Formula, Functional, Remark, Dielectric film density [g/cm3], High-frequency dielectric constant of the insulator
amorphous Ti0.8La0.2O1.9 on monolayer MoS2, r2SCAN, a learned potential made the glass; this method failed its lab check, 4.025, 4.558